DFT results

- orthorhombic CoPt3 (Pmmm): r²SCAN cobalt electric field gradient (EFG) asymmetry parameter 0.06
- orthorhombic La5RhIr2 (Cmcm): r²SCAN rhodium electric field gradient (EFG) asymmetry parameter 0.16, Ir-site Vzz -8.10 ×10²¹ V/m², iridium electric field gradient (EFG) asymmetry parameter 0.14, Ir quadrupolar coupling magnitude 160 MHz, Ir NQR frequency ν_NQR (highest line) 80.2 MHz
- tetragonal Ir4InB4 (P4_2/n): r²SCAN boron electric field gradient (EFG) asymmetry parameter 0.36
- Y2RhPtSi4 (Amm2): r²SCAN rhodium electric field gradient (EFG) asymmetry parameter 0.23, Pt-site Vzz 3.30 ×10²¹ V/m², platinum electric field gradient (EFG) asymmetry parameter 0.36